NaCa3Bi2H in Immm, (100) surface, 11.5 Å film by LDA (remark: doubtful: it includes the strain energy of another functional's geometry) -> γ_surf 1.03 J/m^2
TiFe4Au in F-43m by LDA -> N(E) within ~0.4 eV of EF 1.074 states/eV per atom, spin polarization P close to the Fermi level -12.06 %, max. atomic spin moment ms 1.658 Bohr magnetons
Mg3Cd3S4Te2 in Cm, neutral S vacancy (site 3 of 4), 36-atom cell, from the pure elements by r2SCAN+D3(BJ) (remark: doubtful: it includes the strain energy of another functional's geometry) -> defect formation energy 3.39 eV
RhPS in P213 by mBJ -> median photon energy hν for optical transitions 3.980 eV
La6CoZn2 in P-62m, neutral Co interstitial, 27-atom cell by r2SCAN+rVV10 -> N(E) within ~0.4 eV of EF 1.039 states/eV per atom
LaAu2ZnAl2 in C2/m, Ga substituting for Au, 1 in 8 by PBEsol -> N(E) within ~0.4 eV of EF 0.428 states/eV per atom
fcc nickel, (001) face, 12.1 Å film by r2SCAN -> N(E) within ~0.2 eV of EF 1.264 states/eV per atom, spin polarization P close to the Fermi level -78.26 %, max. atomic spin moment ms 0.802 Bohr magnetons
InAlS2 in C2 by WC (remark: doubtful: it includes the strain energy of another functional's geometry) -> E_form -0.75 eV/atom